Simulation summary

Mg$_{6}$TeS$_{5}$ (P31m) by TPSS (remark: doubtful: it includes the strain energy of another functional's geometry) → enthalpy of mixing ΔH$_{mix}$ from the P63mc end members MgTe and MgS 16.65 meV/atom